Simulation summary

amorphous Ag0.05Ge0.23As0.35Se0.37 was studied in r2SCAN with HSE06's shift (remark: a learned potential made the glass; this method failed a lab check: Tauc gap, between like materials), where its computed Tauc gap equals 0.790 eV.
amorphous Mg44Al30B26 oxide was studied in r2SCAN with HSE06's shift (remark: a learned potential made the glass), where its computed Tauc gap equals 5.48 eV and its refractive index at 633 nm equals 1.624.
Within r2SCAN with HSE06's shift, amorphous Ta0.75Ti0.25O2.375 (remark: a learned potential made the glass) is found to have a computed Tauc gap of 4.36 eV and a refractive index at 633 nm of 2.172.
Within r2SCAN meta-GGA, amorphous Cu–Mo (50 at.% Cu and 50 at.% Mo) (remark: a learned potential made the glass) is found to have a density of 9.500 g/cm³, a mean coordination of 12.5, a mean bond length of 2.717 Å and a formation energy of 0.296 eV/atom.
Within r2SCAN+rVV10, amorphous In77Zn23 oxide (remark: a learned potential made the glass) is found to have a density of 6.667 g/cm³, a Young's modulus of 108 GPa, a mean coordination of the cations of 5.26, a mean bond length of 2.131 Å and a formation energy of -1.73 eV/atom.
Within a learned potential, amorphous Ge0.18Si0.13As0.27Te0.071Se0.349 is found to have a density of 4.209 g/cm³, a number density of 34.44 atoms/nm³ and a mean coordination of 2.899.
Within r2SCAN+rVV10, amorphous Ge0.27Sb0.4Te0.33 (remark: a learned potential made the glass) is found to have a density of 5.828 g/cm³, a Young's modulus of 31.4 GPa, a mean coordination of 3.06, a mean bond length of 2.769 Å and a formation energy of 0.0873 eV/atom.
Within HSE06 hybrid DFT, amorphous SiLaOxNy (Si:La = 95:5, O:N = 84:16) (remark: a learned potential made the glass) is found to have a computed gap with tail states of 4.96 eV.
amorphous Hf0.55Ti0.3Y0.15O1.925 was studied in r2SCAN+rVV10 (remark: a learned potential made the glass), where its density equals 7.279 g/cm³, its Young's modulus equals 125 GPa, its mean coordination of the cations equals 6.32, its mean bond length equals 2.103 Å and its formation energy equals -3.63 eV/atom.
Within r2SCAN+rVV10, Zn0.36Mg0.27Sn0.22In0.15Ox glass (remark: a learned potential made the glass) is found to have a density of 5.584 g/cm³, a Young's modulus of 114 GPa, a mean coordination of the cations of 4.97, a mean bond length of 2.053 Å and a formation energy of -1.96 eV/atom.
amorphous Si0.66Sr0.24Al0.1O1.71 was studied in r2SCAN+rVV10 (remark: a learned potential made the glass), where its density equals 2.958 g/cm³, its Young's modulus equals 62.7 GPa, its mean coordination of the cations equals 4.69, its mean bond length equals 1.980 Å and its formation energy equals -3.11 eV/atom.
Within r2SCAN meta-GGA, amorphous Si0.73Na0.2Zr0.07O1.7 (remark: a learned potential made the glass) is found to have a static dielectric constant of 5.57.
amorphous Ge0.15Se0.27S0.58 was studied in r2SCAN+rVV10 (remark: a learned potential made the glass), where its density equals 2.971 g/cm³, its Young's modulus equals 11.1 GPa, its mean coordination equals 2.30, its mean bond length equals 2.224 Å and its formation energy equals -0.0575 eV/atom.
Within r2SCAN meta-GGA, amorphous Si0.85Mg0.15O1.85 (remark: a learned potential made the glass) is found to have a static dielectric constant of 4.41.
amorphous In0.77Mg0.16Al0.07O1.42 was studied in r2SCAN meta-GGA (remark: a learned potential made the glass), where its static dielectric constant equals 14.4.
Within r2SCAN with HSE06's shift, amorphous Al0.66Hf0.25Mg0.09O1.58 (remark: a learned potential made the glass) is found to have a computed Tauc gap of 6.00 eV and a refractive index at 633 nm of 1.801.
Within r2SCAN meta-GGA, amorphous Ge0.78Ti0.22O2 (remark: a learned potential made the glass) is found to have a static dielectric constant of 7.21.
Within r2SCAN+rVV10, amorphous Zn0.8W0.2O1.4 (remark: a learned potential made the glass) is found to have a density of 5.971 g/cm³, a Young's modulus of 68.7 GPa, a mean coordination of the cations of 4.44, a mean bond length of 1.951 Å and a formation energy of -1.78 eV/atom.
Within r2SCAN with HSE06's shift, amorphous Ge37As11Te27Se25 (remark: a learned potential made the glass; this method failed a lab check: Tauc gap, between like materials) is found to have a computed Tauc gap of 0.791 eV.
Within r2SCAN meta-GGA, amorphous Al0.51Ge0.28Si0.21O1.745 (remark: a learned potential made the glass) is found to have a static dielectric constant of 6.95.
amorphous Al0.82La0.1Y0.08O1.5 was studied in r2SCAN with HSE06's shift (remark: a learned potential made the glass), where its refractive index at 633 nm equals 1.755.
Within r2SCAN+rVV10, amorphous La64Hf16Al12Si8 oxynitride with 45% N (remark: a learned potential made the glass) is found to have a density of 6.291 g/cm³, a Young's modulus of 88.9 GPa, a mean coordination of the cations of 5.57, a mean bond length of 2.350 Å and a formation energy of -2.62 eV/atom.
amorphous Fe0.67Ni0.05Si0.1P0.18 was studied in r2SCAN meta-GGA (remark: a learned potential made the glass), where its density equals 6.912 g/cm³, its mean coordination equals 12.0, its mean bond length equals 2.544 Å and its formation energy equals -0.158 eV/atom.
Within r2SCAN meta-GGA, amorphous AlSiOxNy (Al:Si = 74:26, O:N = 57:43) (remark: a learned potential made the glass) is found to have a static dielectric constant of 8.72.
amorphous SiBOxNy (Si:B = 85:15, O:N = 15:85) was studied in r2SCAN with HSE06's shift (remark: a learned potential made the glass), where its computed Tauc gap equals 4.46 eV and its refractive index at 633 nm equals 1.963.
amorphous SiLaZrOxNy (Si:La:Zr = 67:20:13, O:N = 65:35) was studied in r2SCAN+rVV10 (remark: a learned potential made the glass), where its density equals 3.984 g/cm³, its Young's modulus equals 105 GPa, its mean coordination of the cations equals 4.84, its mean bond length equals 2.014 Å and its formation energy equals -2.51 eV/atom.
amorphous Ge0.05Si0.14Se0.81 was studied in r2SCAN+rVV10 (remark: a learned potential made the glass), where its density equals 3.857 g/cm³, its Young's modulus equals 12.1 GPa, its mean coordination equals 2.38, its mean bond length equals 2.330 Å and its formation energy equals -0.170 eV/atom.
Within r2SCAN meta-GGA, amorphous Ti0.35La0.32Zr0.18Si0.15O1.84 (remark: a learned potential made the glass) is found to have a static dielectric constant of 22.7.
Within r2SCAN with HSE06's shift, amorphous Si0.45Te0.19Se0.36 (remark: a learned potential made the glass) is found to have a refractive index at 1550 nm of 2.538.
Within r2SCAN with HSE06's shift, amorphous Al39Hf34Sr27 oxynitride with 25% N (remark: a learned potential made the glass) is found to have a computed Tauc gap of 4.14 eV and a refractive index at 633 nm of 1.958.
Within r2SCAN meta-GGA, amorphous In0.13Si0.22Te0.42Se0.23 (remark: a learned potential made the glass) is found to have a static dielectric constant of 11.1.
amorphous Ta84Zr16 oxide was studied in r2SCAN with HSE06's shift (remark: a learned potential made the glass), where its computed Tauc gap equals 4.67 eV and its refractive index at 633 nm equals 2.122.